DFT results

PBE run on NpB2 in P6/mmm, (10-11) surface finished: E_surf = 2.25 J m-2
r²SCAN+rVV10, against HSE06's band edges run on hexagonal InAlS3 in P6_3mc, no. 186, P on the S site (PS) finished: acceptor charge transition level referenced to the VBM = 0.86 eV, deepest defect level measured from the nearest band edge = 0.86 eV
r²SCAN+rVV10 run on L21 Ru2TiSi finished: magnetic moment = 0.00 μB/atom
VASP (PBE, half hole) run on HO–Si–NH–Si(CH2)(O)–CH3 dimers at +0.5% strain finished: Si 2p XPS shift of the left-hand atom = 1.54 eV, Si 2p core-level shift of the right atom = 2.16 eV
r²SCAN run on hexagonal TmPtAs in P6_3/mmc, no. 194 finished: theoretical density = 12.49 g cm⁻³, E_compound − E_competing phases = 25 meV per atom, density of states at the Fermi level = 0.21 per eV per atom
r²SCAN run on cubic Hg4OF6 in P-43m, no. 215 finished: E_form = -1.26 eV per atom
r²SCAN run on tetragonal tantalum monoarsenide (001) in I4_1md, no. 109 finished: E_surf = 2.32 J m-2
r²SCAN+rVV10 run on Cd2V2O7 in Fd-3m finished: E_form = -2.12 eV per atom
r²SCAN+rVV10 run on monoclinic NiTi2Te4 in C2/m, no. 12 finished: maximum local moment m_max = 0.53 μ_B, volume magnetization μ_0M = 0.00 T, magnitude of the spin polarization at the Fermi level = 44 %
r²SCAN run on YAgTe2 in Pnma finished: magnetic moment = 0.00 μB/atom
PBE run on CaNi4Zn2 in P42/mnm finished: magnetic moment = 0.00 μB/atom
r²SCAN run on tetragonal Gd3Y2Pt2In in I-42m, no. 121, interstitial H (H_i) finished: single-atom hydrogen binding energy in the host = 1.17 eV, relaxation volume of one H interstitial = -1.0 Å3, change in total magnetic moment of the cell on adding one H atom = 0.36 μ_B